Computed values

formula & symmetry & method & heat of formation [eV per atom] \\
\hline
CsLiSO4 & Pnma & r²SCANh & -2.07 \\